| formula | space group | functional | energy relative to the C2/c ordering [meV per atom] |
|---|---|---|---|
| Li₂TiO₃ | #71 | SevenNet-l3i5 (machine-learned potential) | 24.61 |